Computed values

Task: estimate the MACE-MPA-0 (machine-learned potential) result for cubic AlCo (space group No. 221) (keeping the SiCo lattice) (remark: without LO-TO splitting).
Answer: highest zone-center phonon 389 cm-1